formula  symmetry  system  functional  lowest zone-center optical phonon frequency (negative if imaginary) [cm-1]
Sc5Nb2O12  C2/m  -1% biaxial strain in the (100) plane  PET-MAD-S 1.6 (machine-learned potential)  104.8